Simulation summary

MACE-MPA-0 (machine-learned potential) gives tetragonal HfZrO$_4$ (hafnium zirconium oxide) (P4/nbm) an energy of formation of -3.57 eV per atom.
DFT-PBEsol predicts that a (100) film of Co$_2$Ge (cobalt germanide) (film thickness ~7 Å) has a density of states within about 0.2 eV of the Fermi level of 1.273 states/eV per atom, a spin polarisation near the Fermi level of -60.52 % and a largest spin moment on one atom of 1.391 μB.
SevenNet-0 (machine-learned potential) gives the (100) face of tetragonal Sr-Mg-Pt-Ga compound SrMg$_2$PtGa (I4mm) (film 4.4 angstroms in thickness) a surface energy of 0.60 J/m².
DFT-HSE06 gives the (110) face of tetragonal Ti-Ru-Ga compound Ti$_2$Ru$_3$Ga (P4/mmm) (film 8.6 angstroms in thickness) (remark: doubtful: it includes the strain energy of another functional's geometry) a surface energy of 2.69 J/m².
DFT-PBEsol gives the (010) face of monoclinic ZrWMoN$_2$ (zirconium tungsten molybdenum nitride) (Cc) (film 10.4 angstroms in thickness) a surface energy of 2.63 J/m².
DFT-HSE06 gives the (010) surface of SrPdNiGa5 (Imm2) (7.1 Å film) (remark: doubtful: it includes the strain energy of another functional's geometry) a surface energy of 1.13 J/m².
DFT-HSE06 predicts that the (11-20) face of trigonal Co-Ni-Cu compound CoNiCu$_2$ (P3m1) (film 6.2 angstroms in thickness) has a density of states within about 0.2 eV of the Fermi level of 0.218 states/eV per atom, a spin polarisation near the Fermi level of 0.13 % and a largest spin moment on one atom of 2.223 μB.
RPA@r2SCAN predicts that Cr3Pd (Pm-3n) (remark: doubtful: it includes the strain energy of another functional's geometry) has an energy of formation of 0.18 eV per atom.
DFT-r2SCAN predicts that the (11-20) face of trigonal RbMgCrF$_6$ (rubidium magnesium chromium fluoride) (P312) (film 10.5 angstroms in thickness) has a largest spin moment on one atom of 2.552 μB.
DFT-r2SCAN gives tetragonal La$_2$Rh$_4$AlGe$_3$ (lanthanum rhodium aluminum germanide) (P-4m2) a density of states within about 0.4 eV of the Fermi level of 0.605 states/eV per atom.
mBEEF predicts that the (010) face of orthorhombic YAlN$_2$ (yttrium aluminum nitride) (Pna2$_1$) (film 10.5 angstroms in thickness) (remark: doubtful: it includes the strain energy of another functional's geometry) has a surface energy of 1.46 J/m².
SOGGA predicts that La2SnO (P4/nmm) (remark: doubtful: it includes the strain energy of another functional's geometry) has an energy of formation of -1.91 eV per atom.
DFT-r2SCAN gives Ge substituting for As (next to 4 Ga) in InGa2AsSb2 (Pm) (1 in 4) a calculated gap between filled and empty levels of 0.000 eV.
DFT-HSE06 gives a sheet of BiSbSeTe$_2$ a calculated widest gap near the Fermi level of 1.190 eV and a calculated gap between filled and empty levels of 1.190 eV.
TM predicts that a neutral C vacancy (site 3 of 4) in monoclinic Zr$_7$TaC$_4$N$_4$ (Pm) (32-atom supercell, referenced to the pure elements) (remark: doubtful: it includes the strain energy of another functional's geometry) has a defect formation energy of 0.70 eV.
DFT-r2SCAN predicts that the (001) face of cubic LaIrGe (lanthanum iridium germanide) (P2$_1$3) (film 9.7 angstroms in thickness) has a surface energy of 1.31 J/m².
optB88-vdW gives tetragonal Ca$_2$AgInSe$_4$ (calcium silver indium selenide) (I-42m) a volume of 31.8 Å³ per atom.
DFT-HSE06 predicts that the (010) face of orthorhombic MgPb$_2$SSe$_2$ (Imm2) (film 11.8 angstroms in thickness) has a calculated smallest direct gap of 1.816 eV.
optB88-vdW predicts that the (001) face of orthorhombic La-Pd-Sn compound LaPdSn$_2$ (Cmcm) (film 9.3 angstroms in thickness) has a density of states within about 0.2 eV of the Fermi level of 0.570 states/eV per atom.
DFT-r2SCAN gives Hf at the Ti position in monoclinic Ti$_2$Mo$_3$Si$_3$ (titanium molybdenum silicide) (C2/c) (1-in-8 replacement) a lattice constant a of 10.94 Å, a lattice constant b of 9.699 Å, a lattice constant c of 4.952 Å, a mean distance from the doped site to its 15 nearest neighbours of 2.927 Å and a change in volume per atom of 1.019 %.
DFT-r2SCAN gives a (110) film of Ba-Sr-Zn compound BaSr$_2$Zn (thickness: approx. 8 Å, indexing: ordered cell, substitution: La for outermost Ba) a work function of 2.67 eV.
BEEF-vdW predicts that Sn at the Si position (site 5 of 8) in monoclinic GeSi$_4$C$_2$ (Cm) (1-in-24 replacement) has a substitution energy of 1.95 eV.
DFT-HSE06 predicts that a neutral Ni vacancy (site 2 of 2) in orthorhombic RuNi$_3$Si$_8$ (ruthenium nickel silicide) (Fmmm) (24-atom supercell, referenced to the pure elements) (remark: doubtful: it includes the strain energy of another functional's geometry) has a defect formation energy of 2.50 eV.
DFT-PBEsol predicts that a neutral In vacancy (site 1 of 5) in In5N2As2Sb (Cm) (30-atom cell) has a largest shift of a host atom of 0.540 Å.
r2SCAN+rVV10 predicts that hexagonal TaMo$_3$Se$_6$Te$_2$ (P-6m2) has an energy of formation of -0.61 eV per atom.
DFT-r2SCAN predicts that P at the Si position in monoclinic Ge$_{11}$Si (Pm) (1-in-4 replacement) has a lattice constant a of 6.952 Å, a lattice constant b of 4.002 Å, a lattice constant c of 9.803 Å, a mean distance from the doped site to its 4 nearest neighbours of 2.433 Å and a change in volume per atom of 0.825 %.
TM gives the (110) surface of PtAu3 (P4/mmm) (6.1 Å film) (remark: doubtful: it includes the strain energy of another functional's geometry) a surface energy of 1.67 J/m².
DFT-r2SCAN gives cubic ErS (erbium sulfide) (Fm-3m) (remark: not the ground state) a density of states within about 0.4 eV of the Fermi level of 2.112 states/eV per atom, a spin polarisation near the Fermi level of -88.98 % and a largest spin moment on one atom of 2.493 μB.
DFT-r2SCAN gives a neutral Al vacancy (next to 11 Al and 4 Cu) in RuCu3Al8 (C222) (36-atom cell, from the pure elements) a defect formation energy of 1.03 eV.
r2SCAN+SOC predicts that the (11-20) face of hexagonal Pd$_2$AsTe (P-6m2) (film 6.0 angstroms in thickness) has a surface energy of 0.58 J/m².
AM05 gives Ge at the P position in trigonal In$_2$PSb (P3m1) (1-in-9 replacement) (remark: doubtful: it includes the strain energy of another functional's geometry) a substitution energy of 0.57 eV.
r2SCAN+rVV10 gives a neutral Sc-on-Co antisite in cubic Sc-Co-Ni-Ga compound ScCoNiGa (F-43m) (32-atom supercell, referenced to the pure elements) a defect formation energy of 0.93 eV.